{"compound": "orthorhombic CsAsO2", "space_group": "No. 57", "system": "Ge atom occupying an As lattice site", "method": "the study of a defect (r2SCAN, along one configuration coordinate)", "defect electron-phonon coupling strength (Huang-Rhys S)": 21.1}
{"compound": "orthorhombic Ba-Th-Pt compound BaThPt2", "space_group": "No. 59", "method": "r²SCAN", "formation enthalpy [eV atom⁻¹]": -1.10}
{"compound": "grossular garnet Ca3Al2Si3O12", "method": "HSE06+D3", "net magnetic moment μ [μ_B/atom]": 0.00}
{"compound": "ErRh4B4", "space_group": "P42/nmc", "method": "r²SCAN", "formation enthalpy [eV atom⁻¹]": -0.65}
{"compound": "cubic MgCuAs (magnesium copper arsenide)", "space_group": "No. 216", "system": "(100) facet", "method": "r²SCAN", "WF [eV]": 3.81}
{"compound": "defect complex of a threefold-coordinated vacancy and an adjacent scandium impurity in ZrO2 at Δμ(O) = −4 eV", "method": "HSE", "remark": "Fermi level 2 eV below the conduction edge", "energy cost of forming the defect [eV]": 1.25}
{"compound": "orthorhombic Ba3PbNd8Pd4O20", "space_group": "No. 30", "method": "HSE", "theoretical density [g/cm3]": 7.76}
{"compound": "monoclinic Sr2MgBr6 (strontium magnesium bromide)", "space_group": "No. 14", "method": "r²SCAN", "net magnetic moment μ [μ_B/atom]": 0.00}
{"compound": "monoclinic BiCdO2Br", "space_group": "No. 11", "method": "r2SCAN+rVV10", "hydrogenic donor ionization energy ED [meV]": 50.77, "effective Bohr radius of a hydrogenic donor [Å]": 10.2, "ε_static (point-charge screening)": 14.1}
{"compound": "Tb2Al3C3H2", "space_group": "P63/mmc", "method": "a learned potential, on slabs that it relaxed and DFT didn't", "average surface energy of the equilibrium crystal shape from slabs relaxed with a machine-learned potential rather than DFT [J m⁻²]": 1.48, "surface area share of the dominant form in the equilibrium morphology (slabs relaxed by ML potential, not DFT) [%]": 46, "equilibrium crystal shape (ECS) flatness (slabs relaxed by ML potential, not DFT)": 1.75, "equilibrium crystal shape (ECS) elongation from MLFF-relaxed slabs without DFT relaxation": 1, "sphericity of the equilibrium crystal shape from slabs relaxed with a machine-learning potential rather than DFT": 0.86}
{"compound": "Mg incorporated into Al12Ga24N36", "method": "VASP (HSE06 on PBE+U geometries)", "trap energy ET − EV [eV]": 0.3901, "h⁺ capture barrier [eV]": 0.000805, "log10(h⁺ capture coeff.) [cm³/s]": -4.71, "temperature of the DLTS peak maximum [K]": 159}
{"compound": "orthorhombic Sr-Cu compound SrCu", "space_group": "No. 62", "method": "r²SCAN", "theoretical density [g/cm3]": 4.44, "formation energy ΔEcp relative to the most competing phases [meV/atom]": 41, "cohesive energy [eV atom⁻¹]": 2.88, "total DOS at the Fermi energy [per eV per atom]": 0.54}